First-principles data

Formula & Symmetry & Functional & Remark & Result \\
\hline
barium calcium zirconium oxide BaCa₅ZrO₈ & Immm, No. 71 & PBEsol & doubtful & reciprocal of the direction-averaged inverse hole effective mass 0.958 m_e \\
hafnium niobium indium carbide HfNbInC & P-3m1, No. 164 & r²SCAN & - & formation enthalpy -0.70 eV/atom \\